DFT results

## Bi1 Br1 Se1, neutral antisite Bi on the Br sublattice in a sheet, 36-atom supercell
DFT (r2SCAN) results
remark: doubtful
valence band maximum below the vacuum level: 5.89 eV

## PdNiF6 in R-3, (11-20) surface, 7.4 Å film
DFT (r2SCAN) results
electron affinity: 7.66 eV

## Au1 Ca2 Sr2 in C2/m, no. 12, neutral Au monovacancy, supercell size: 30 atoms, reference: pure elements
hybrid DFT (HSE06) results
remark: doubtful: it includes the strain energy of another functional's geometry
formation enthalpy: 1.77 eV

## Sc4Cu2ZnAl in R-3m, (11-20) surface, 7.0 Å film
PET-MAD-S 1.6 (machine-learned potential) results
surface energy per unit area: 1.45 J/m2

## Ir3 Y5 in P6$_3$/mcm, no. 193
DFT-PBEsol results
density of electronic states g(E) within roughly 0.4 eV on either side of the Fermi level: 0.696 states/eV per atom

## Ca1 Ga1 Ge1 Pd2 in P4/nmm, no. 129, neutral native Ga interstitial, 30-atom supercell
hybrid DFT (HSE06) results
density of electronic states g(E) within roughly 0.4 eV on either side of the Fermi level: 0.386 states/eV per atom

## Cu1 In3 Sr1 in I4mm, no. 107, Sr-site La, site fraction 1/5
DFT (r2SCAN) results
substitution energy E$_{sub}$: -0.47 eV

## C1 Si7(100) surface in I$\bar{4}$2m, no. 121, d$_{slab}$ = 10.3 Å
DFT (r2SCAN) results
electron affinity: 4.65 eV

## Zr3FeCu in C2/m, (100) surface, 11.8 Å film
DFT-PBEsol results
surface energy per unit area: 1.87 J/m2

## Pt2 Ta1(001) surface in Cmcm, no. 63, d$_{slab}$ = 11.8 Å
MS-PBEl results
E$_{vac}$ − E$_F$: 4.90 eV

## Mg4YCu2 in R-3m, (10-11) surface, 12.2 Å film
DFT (LDA) results
remark: doubtful
density of electronic states g(E) within roughly 0.2 eV on either side of the Fermi level: 0.440 states/eV per atom

## Si4 Ti1 W1(001) surface in C2/m, no. 12, d$_{slab}$ = 14.1 Å
WC results
E$_{vac}$ − E$_F$: 4.56 eV

## Ag2GeS2Se in Cmc21, (110) surface, 18.0 Å film
hybrid DFT (HSE06) results
valence band maximum below the vacuum level: 6.27 eV

## Ga1 Ni2 P1(001) surface in P2$_1$/c, no. 14, d$_{slab}$ = 7.8 Å
hybrid DFT (HSE06) results
density of electronic states g(E) within roughly 0.2 eV on either side of the Fermi level: 0.373 states/eV per atom

## Nb3MoAl2C2 in P3m1, Cr substituting for Nb (site 1 of 3), 1 in 12
N12 results
substitution energy E$_{sub}$: 1.21 eV

## sodalite-type Ca$_4$Al$_6$O$_{13}$, Al-site Ti, site fraction 1/12
DFT-PBEsol results
substitution energy E$_{sub}$: 1.56 eV